First-principles data

Compound  Symmetry  System  Functional  Density of states N(E) averaged over approximately E_F ± 0.4 eV [states/eV per atom]
tetragonal Mg2NiIn8  No. 123  neutral C(i), 33-atom supercell  r2SCAN  0.391
cubic Pd2ZnIn  No. 225  neutral v(Pd), 32-atom supercell  MS-PBEl  0.326
hexagonal Hf5CuPb3  No. 193  -  optB88-vdW  0.731
Zr2TiIr2In3  Amm2  Nb substituting for Zr, 1 in 6  r2SCAN  0.451